Computed values

With r2SCAN meta-GGA, we obtain for scandium aluminum germanide (ScAl$_{2}$Ge) [I4/mmm] a colour CIELAB (L*) of 83, a colour CIELAB (a*) of -1, a colour CIELAB (b*) of -1 and a colour CIELAB (C*) of 1.

Calculations on intermetallic Fe$_{4}$NiPd$_{3}$ [C2/m] with r2SCAN + SOC yield an orbital moments (spins along [−0.01 0 1], Ni) of 0.065 μB and an orbital moments (spins along b, Ni) of 0.046 μB.